Computed values

When a (11-20) slab of Cd₂Hg₂STe₃ [R3m, no. 160] (4.5 Å slab) is calculated with PBEsol, the electron affinity is 3.74 eV.
When the point defect Ge(Ga) in a sheet of GaAlSe₃ (1 in every 6 substituted) is calculated with PBEsol (remark: doubtful), the electron affinity is 4.91 eV.
When a film with its surfaces parallel to the (111) planes of Cs₂ThI₆ (film thickness ~14 Å, plane indexed on the ordered lattice, Br replacing the outermost I atoms) is calculated with TASK, the electron affinity is 1.92 eV.
We ran PBEsol+D3 on a freestanding sheet of SiBiTe₃ [P-31m, no. 162] (1 layer thick) and found that its electron affinity is 3.99 eV.
We ran LDA on a (110) slab of Ag₂SnTiS₄ [Pmn2₁, no. 31] (10.5 Å slab) and found that its electron affinity is 4.36 eV.
When a (100) slab of Pb₂OF₂ [P4₂/nmc, no. 137] (16.3 Å slab) is calculated with r²SCAN, the electron affinity is 3.04 eV.
When the (110) surface of LiTlSe2 [I-42d] (6.3 Å film) is calculated with sX-LDA, the electron affinity is 4.52 eV.
We ran optB86b-vdW on a sheet of Ni2SeS3 and found that its electron affinity is 5.27 eV.